Crystal  Symmetry  Case  Functional  Cleavage energy Ecl [J/m^2]
tin molybdenum sulfide SnMoS4  Cm, monoclinic  2D form, 2 layers  PBE+D3(BJ)  0.5